| crystal | symmetry | system | method | result |
|---|---|---|---|---|
| Ba5Ca | P4/mmm | - | rMS-RPBEl | D(E) averaged from about 0.4 eV below to about 0.4 eV above EF 1.533 states/eV per atom |
| CuY2Mg | Cmmm, no. 65 | - | HSE06 | D(E) averaged from about 0.4 eV below to about 0.4 eV above EF 0.629 states/eV per atom |
| Al6AgCuNi4 | C2/m, no. 12 | lattice fixed to that of Ti4CuAgAl6 | SOGGA | D(E) averaged from about 0.4 eV below to about 0.4 eV above EF 0.457 states/eV per atom |
| Rh4Zr4Zn3Mg | I4mm, no. 107 | uniaxially strained by -0.8% along [001] | HSE12s | D(E) averaged from about 0.4 eV below to about 0.4 eV above EF 0.486 states/eV per atom; ΔE vs. the undeformed cell 0.367 meV atom⁻¹; uniaxial stress σ (positive in tension) -1.002 GPa |
| VMn3Se8 | P-3m1, no. 164 | - | HSE06 | D(E) averaged from about 0.4 eV below to about 0.4 eV above EF 0.224 states/eV per atom; spin polarization P close to the Fermi level 76.08 %; largest atomic spin magnetic moment 3.742 Bohr magnetons |
| Ca10CuAg | I4/mmm | - | LDA | D(E) averaged from about 0.4 eV below to about 0.4 eV above EF 1.042 states/eV per atom; maximum zone-centre vibrational frequency of the computational cell 194.3 cm⁻¹; formation energy referenced to the P4/mmm phases of Ca5Ag and Ca5Cu 0.573 meV atom⁻¹ |
| Pb3NbTi2Mg6 | C2/m, no. 12 | - | r2SCAN+rVV10 | D(E) averaged from about 0.4 eV below to about 0.4 eV above EF 0.602 states/eV per atom |
| ZrSn3S7Te | P3m1, no. 156 | - | HSE06+D3(BJ) | D(E) averaged from about 0.4 eV below to about 0.4 eV above EF 0.115 states/eV per atom |